Computed values

We ran GW (G₀W₀@r2SCAN) on the potassium nickel platinum selenide K₄NiPtSe₄ [Cm] and found that its calculated minimum vertical band gap is 1.966 eV.

We ran HSE06 on the magnesium niobium oxide Mg₃Nb₆O₁₁ [P-3m1] (+1.5% biaxial strain in the (10-10) plane) and found that its calculated minimum vertical band gap is 1.650 eV, its elastic strain energy is 5.726 meV per atom and its average in-plane stress (tensile positive) is 5.463 GPa.